DFT results

Compound  Symmetry  System  measured  Theory  Remark  Result
ZrCrCN  P3m1  -  -  r2SCAN  -  electronic density of states near the Fermi level (within about 0.4 eV) 0.520 states/eV per atom; spin polarization P close to the Fermi level 49.40 %; highest spin magnetic moment among all atomic sites 1.980 Bohr magnetons
Co₂AuZn  C2/m  -  -  LDA  -  electronic density of states near the Fermi level (within about 0.4 eV) 1.125 states/eV per atom; spin polarization P close to the Fermi level -58.10 %; highest spin magnetic moment among all atomic sites 1.356 Bohr magnetons
Ta  Im-3m  -  plasma energy 6.2 eV  PBEsol  -  electronic density of states near the Fermi level (within about 0.4 eV) 1.274 states/eV per atom; free-carrier plasma energy averaged over all directions 9.089 eV; directionally averaged resistivity–mean free path product 4.135 10⁻¹⁶ Ω m²
HfTiB₂  Pmc2₁  -  -  PBEsol  -  electronic density of states near the Fermi level (within about 0.4 eV) 0.526 states/eV per atom
TaNbC₂  P6̄m2  -  -  PBE  -  electronic density of states near the Fermi level (within about 0.4 eV) 0.756 states/eV per atom
ZrTiSi₂  Pmc2₁  (4,4) superlattice  -  PBEsol  doubtful: the average over energy may be far from the value at the Fermi level itself, and can even change the other way  electronic density of states near the Fermi level (within about 0.4 eV) 0.379 states/eV per atom
Fe2Pt3PdNi2  Pmm2  -  -  PBE  -  electronic density of states near the Fermi level (within about 0.4 eV) 0.967 states/eV per atom; spin polarization P close to the Fermi level -47.18 %; highest spin magnetic moment among all atomic sites 3.165 Bohr magnetons
FePt₂Cu  P4/mmm  -  -  RPBE  not the ground state  electronic density of states near the Fermi level (within about 0.4 eV) 0.708 states/eV per atom; spin polarization P close to the Fermi level -52.18 %; highest spin magnetic moment among all atomic sites 3.164 Bohr magnetons
NbMo₃  P4/mmm  -  -  r2SCAN  -  electronic density of states near the Fermi level (within about 0.4 eV) 0.517 states/eV per atom
ZrHfTiPdSi₄  Pm  (2,2) superlattice  -  PBEsol  -  electronic density of states near the Fermi level (within about 0.4 eV) 0.547 states/eV per atom
Fe2PtPd  Pmmm  -  -  PBEsol  -  electronic density of states near the Fermi level (within about 0.4 eV) 0.729 states/eV per atom; spin polarization P close to the Fermi level -46.92 %; highest spin magnetic moment among all atomic sites 2.937 Bohr magnetons
SrPd₂AsP  I4mm  -  -  r2SCAN  -  electronic density of states near the Fermi level (within about 0.4 eV) 0.404 states/eV per atom
Mn₂CoNiSi₂  P6̄m2  (1,1) superlattice  -  r2SCAN  -  electronic density of states near the Fermi level (within about 0.4 eV) 0.611 states/eV per atom; spin polarization P close to the Fermi level -21.16 %; highest spin magnetic moment among all atomic sites 2.816 Bohr magnetons
InSn  P3m1  (2,2) superlattice  -  PBE  -  electronic density of states near the Fermi level (within about 0.4 eV) 0.506 states/eV per atom
ZrNbCN  R3m  -  -  PBE  -  electronic density of states near the Fermi level (within about 0.4 eV) 0.326 states/eV per atom
VCr  P4/mmm  (3,3) superlattice  -  PBEsol  -  electronic density of states near the Fermi level (within about 0.4 eV) 0.853 states/eV per atom; free-carrier plasma energy averaged over all directions 6.463 eV; in-plane Drude plasma frequency 6.869 eV; Drude ħω_p (c-axis component) 5.561 eV; directionally averaged resistivity–mean free path product 6.223 10⁻¹⁶ Ω m²; product of resistivity and electron mean free path in the ab plane 5.524 10⁻¹⁶ Ω m²
rhombohedral Bi  R3̄m  -  -  r2SCAN  doubtful: the k-mesh, or the interpolation on it, may be too coarse  electronic density of states near the Fermi level (within about 0.4 eV) 0.138 states/eV per atom
YFeNi₃Pt  P6̄m2  -  -  r2SCAN  -  electronic density of states near the Fermi level (within about 0.4 eV) 0.794 states/eV per atom; spin polarization P close to the Fermi level -54.91 %; highest spin magnetic moment among all atomic sites 3.018 Bohr magnetons
Ta₂AsP  Imm2  -  -  PBE  -  electronic density of states near the Fermi level (within about 0.4 eV) 0.205 states/eV per atom
Ba₂Ag₂BiAs  P6̄m2  (1,1) superlattice  -  LDA  -  electronic density of states near the Fermi level (within about 0.4 eV) 0.110 states/eV per atom
NbVO4  Pmn21  2 + 2 superlattice  -  LDA  -  electronic density of states near the Fermi level (within about 0.4 eV) 0.479 states/eV per atom; spin polarization P close to the Fermi level 56.76 %; highest spin magnetic moment among all atomic sites 1.212 Bohr magnetons
WCo₂Al  P4/mmm  -  -  PBE  -  electronic density of states near the Fermi level (within about 0.4 eV) 1.043 states/eV per atom
NbWSeSTe₂  P3m1  (2,2) superlattice  -  PBE  doubtful  electronic density of states near the Fermi level (within about 0.4 eV) 0.466 states/eV per atom
AlInGa₂N₂As₂  Pmm2  (1,1) superlattice  -  SCAN  -  electronic density of states near the Fermi level (within about 0.4 eV) 0.108 states/eV per atom